Simulation summary

self-trapped hole center in a-InGaZnO4 (peroxide configuration, q = +2), on atoms within a few Å of an O site at the top of the valence band, originally bonded to Zn at 1.95 Å, Ga at 1.95 Å, Zn at 2.00 Å, In at 2.17 Å by hybrid DFT (HSE06) (remark: a learned potential made the glass; not checked against measurements, and a related check on crystals missed; one site in one model) → transition level (0/+2) below Ec 1.85 eV, transition level (0/+2) above Ev 0.51 eV